DFT results

ScAg2Sb [P4/mmm] was studied in PET-OMAD-S (machine-learned potential), where its bulk modulus K equals 84 GPa. Zr2VC3 [No. 123] was studied in hybrid DFT (HSE06), where its calculated electronic band gap equals 0.00 eV. Within TM, Sb2AlP2As [No. 164] is found to have a DOS within ~0.2 eV of EF of 0.369 states/eV per atom. Within SevenNet-0 (machine-learned potential), Ag7Sn [No. 225] ((111) in-plane biaxial strain of +1.5%, no out-of-plane cell relaxation) (remark: without LO-TO splitting) is found to have a highest-frequency Γ mode without LO–TO splitting of 138 cm-1. Within r²SCAN+D3(BJ)-ATM, Li4AgCl5 [No. 166] is found to have a lowest zone-centre optic mode frequency (negative when imaginary) of 49.91 cm-1, a direction-averaged optical dielectric constant of 3.138, a mean long-wavelength refractive index of 1.771 and a birefringence Δn (ne − no) of 0.001. HfMoS2Te2 [No. 156] was studied in rVV10, where its V/N equals 24.3 Å3/atom. Mg3Pd6AgAu2 [C2/m] was studied in r²SCAN+D3(BJ), where its DOS within ~0.4 eV of EF equals 0.394 states/eV per atom and its E_mix (ref. MgPd2Ag and MgPd2Au, both P4/mmm) equals -1.067 meV/atom. Within DFT (LDA), MoCdInF6 [P312] (remark: doubtful: it relaxed to a cell whose proportions differ from the given one's by over 8%) is found to have a V/N of 16.3 Å3/atom.